Simulation summary

According to r2SCAN+rVV10//rev-vdW-DF2, adsorbed SiI(CH3)3 on Cu(111) (remark: the same calculation in rev-vdW-DF2 missed its lab check) has an adsorbate binding energy (negative = attractive) of -0.85 eV and a formation energy relative to CH4(g), SiH4(g), HI(g) and H2(g) of -1.06 eV.
According to HSE06 on r2SCAN geometries, an O atom (bonded to 2 In and 1 Ga; 3.36 Å from the defect) at interstitial H (charge -1; as a hydroxyl; nearest metals Ga at 2.4 Å, In at 2.6 Å, In at 2.7 Å, Zn at 3.3 Å and In at 3.6 Å) in amorphous multicomponent oxide with In, Ga and Zn cations in a mole ratio of 3:1:2 (remark: such values missed their lab check; a learned potential made the glass; it may ionize in a larger cell; metals trap two of the electrons, and in HSE06 such forms are almost never as stable as charge +1) has an oxygen-17 quadrupolar coupling C_Q of -4.83 MHz.
According to r2SCAN-D4//ωB97X-D3(BJ), the reaction GaCl(NH2)2(g) + e⁻ → Ga(NH2)2(g) + Cl⁻(g) (remark: not checked against measurements) has a thermochemical threshold at 0 K of 0.93 eV.
According to rev-vdW-DF2, an adlayer of atomic Cl on Si-terminated TaSi2(10-12) (1.53 nm² cell) (remark: not checked against measurements; the surface itself rearranges; at best metastable in rev-vdW-DF2; may be far too high, as forms that rebuild the surface were set aside) has an E_f per adsorbate at 12.4 nm⁻² (average, referenced to Cl2(g)) of -1.59 eV.